a learned potential, quasi-harmonic to first order, on a structure that the potential relaxed and DFT didn't predicts that orthorhombic B2BeC2 [Pbcm] has a MLIP-predicted c-axis CTE at 300 K of 0.8 ×10⁻⁶ K⁻¹.
r²SCAN gives hexagonal HgMg2Zn3 [P6_3/mmc] a ρ of 7.08 g cm⁻³, a cohesive energy per atom of 1.51 eV/atom and an electronic density of states at the Fermi level N(EF) of 0.244 per eV per atom.
Boltzmann equation in PET-MAD, on a structure that the potential relaxed and DFT didn't predicts that CaB2O4 [C2/c] (temperature: 300) has an off-diagonal share of the lattice thermal conductivity at 300 K in an MLIP-based BTE calculation of 8 %, a proportion of heat-carrying phonon scattering due to 4-phonon interactions at 300 K (Peierls-Boltzmann equation, machine-learning force field) of 18 % and a Λ at κ_cum/κL = 0.5 (MLP-based phonon BTE, 300 K) of 5.7 nm.
Boltzmann equation in PET-OMAD (on a structure that the potential relaxed and DFT didn't) gives chalcopyrite GeMgP2 (temperature: 300) a Λ at κ_cum/κL = 0.5 (MLP-based phonon BTE, 300 K) of 118.0 nm.